formula  space group  system  theory  electron affinity χ [eV]
rhombohedral SrZrBi2  R-3m, #166  (11-20) surface, 4.3 Å thick film  optB88-vdW  3.60
rhombohedral HgZnTe2  R3m, #160  (11-20) surface, 11.1 Å thick film  HSEsol  3.95
GaB2As3  Imm2  (100) surface, 7.2 Å film  PBE  4.53
rhombohedral CdHgSeTe  R3m, #160  (11-20) surface, 8.9 Å thick film  PBE  4.20